[BEEF-vdW on rescaled rev-vdW-DF2 geometries] interstitial F in the subsurface of Al-terminated θ-CuAl2(001), 1.4 × 10¹⁴ F atoms/cm², most stable position down to a depth of 2.15 Å (remark: the same calculation in rev-vdW-DF2 missed its lab check on pure metals; reference state: not fully relaxed): relative energy (on-surface fluorine taken as zero) = 1.64 eV